Computed values

With DFT (r2SCAN), we obtain for tetragonal Ni9Sn2Te2 (nickel tin telluride) [I4mm, #107] a heat of formation of -0.14 eV per atom. With DFT (r2SCAN), we obtain for AcNiGaGe2 [I4mm] a heat of formation of -0.62 eV per atom. With r²SCAN+rVV10, we obtain for orthorhombic Li8HgCd3Cl16 (lithium mercury cadmium chloride) [Pmmm, #47] a heat of formation of -1.74 eV per atom. With DFT (r2SCAN), we obtain for orthorhombic Li4ZnS3 (lithium zinc sulfide) [Imm2, #44] a heat of formation of -1.36 eV per atom. With r²SCAN+rVV10, we obtain for cubic PbSb2F12 [Pa-3, #205] a heat of formation of -2.58 eV per atom. With r²SCAN+D4, we obtain for AuOF [P212121] a heat of formation of -0.57 eV per atom. With r²SCAN+rVV10, we obtain for tetragonal Sc2O2Se [I4/mmm, #139] a heat of formation of -3.21 eV per atom. Calculations on hexagonal HoAgPb intermetallic [P63mc, #186] with DFT (r2SCAN) yield a heat of formation of -0.50 eV per atom. Calculations on Ca2AsBr [I41/amd] with DFT (PBEsol) yield a heat of formation of -1.57 eV per atom. With r²SCAN+rVV10, we obtain for tetragonal Ba2HfSe4 (barium hafnium selenide) [I4/mmm, #139] a heat of formation of -2.04 eV per atom. With DFT (r2SCAN), we obtain for tetragonal Rb2ZnHfO4 (rubidium zinc hafnium oxide) [I-4, #82] a heat of formation of -2.38 eV per atom. With r²SCAN+rVV10, we obtain for tetragonal ZrAsS [P4/nmm, #129] a heat of formation of -1.32 eV per atom.